Calculations on Sc_Ga–Cd_Ga in wurtzite GaN (No. 186) (charge 0, spin 1/2, about Cs symmetry, nucleus: Ga with 4 N at 1.94 to 1.95 Å, 4.37 Å from the atom with the most spin, mean of 2 alike) with PBEsol on HSE06 geometries yield a ⁶⁹Ga quadrupole coupling constant of 2.40 MHz and a Voronoi spin population of the atom of 0.001 electrons.
Calculations on Hᵢ–Zn_Ga in monoclinic Ga₂O₃ (charge +1, spin 1/2, on the Ga site with 4 O at a mean 1.84 Å, about C1 symmetry, nucleus: Ga with 4 O at 1.82 to 1.87 Å, 3.25 Å from the atom with the most spin) with HSE06 yield a ⁶⁹Ga quadrupole coupling constant of 19.9 MHz, a nuclear quadrupole coupling asymmetry η of 0.80, a Voronoi spin population of the atom of -0.003 electrons, a local s-channel spin population (PAW-sphere projection) of -0.001 electrons, an atomic p spin population ρp (PAW sphere) of -0.002 electrons and an integrated d spin density inside the atomic PAW sphere of 0.001 electrons.
With HSE06, we obtain for the Mn_Ga defect in monoclinic InGaZnO₄ (No. 10) (Ga and Zn ordered in rows, charge -1, spin 5/2, about Cs symmetry, nucleus: Ga with 5 O at 1.84 to 2.22 Å, 3.33 Å from the atom with the most spin, mean of 2 alike) (remark: the sign means little, as η is near 1) a ⁶⁹Ga quadrupole coupling constant of 17.5 MHz and a nuclear quadrupole coupling asymmetry η of 0.96.
Calculations on Ga_Al–C_N in wurtzite AlN (No. 186) (charge 0, spin 1/2, about C1 symmetry, nucleus: Ga with 1 C at 1.93 Å and 3 N at 1.95 to 1.96 Å, part of the defect, 1.93 Å from the atom with the most spin) with HSE06 yield a ⁶⁹Ga quadrupole coupling constant of -26.3 MHz, a nuclear quadrupole coupling asymmetry η of 0.24, a Voronoi spin population of the atom of -0.002 electrons, a local s-channel spin population (PAW-sphere projection) of -0.005 electrons, an atomic p spin population ρp (PAW sphere) of -0.010 electrons and an integrated d spin density inside the atomic PAW sphere of 0.010 electrons.